Calculated properties

ferroelectric LiNbO3 (R3c), (11-20) surface, 10.3 Å film; DFT (PBE) (remark: doubtful: it includes the strain energy of another functional's geometry); γ_surf: 1.01 J m-2
CoWP (Pnma, orthorhombic), (001) surface plane, 6.7 Å thin film; PET-OMat-S (machine-learned potential); γ_surf: 2.36 J m-2
Sc2O3 (P-3m1), (0001) surface, 11.1 Å film; DFT (PBEsol); γ_surf: 0.61 J m-2
PtPdSi2 (Pmn21, orthorhombic), (100) surface plane, 7.1 Å thin film; MACE-MPA-0 (machine-learned potential); γ_surf: 1.43 J m-2
ordered Ba0.2Sr0.8O (Immm, orthorhombic), (010) surface plane, 10.4 Å thin film; DFT (PBE) (remark: doubtful: it includes the strain energy of another functional's geometry); γ_surf: 0.40 J m-2
LaB12 (Fm-3m, cubic), (001) surface plane, 3.8 Å thin film; PET-MAD-S 1.6 (machine-learned potential); γ_surf: 2.98 J m-2
La2SO6 (C2/c), (001) surface, 11.9 Å film; MACE-MPA-0 (machine-learned potential); γ_surf: 0.89 J m-2
NaTl (Fd-3m, cubic), (001) surface plane, 3.7 Å thin film; DFT (PBE) (remark: doubtful: it includes the strain energy of another functional's geometry); γ_surf: 0.33 J m-2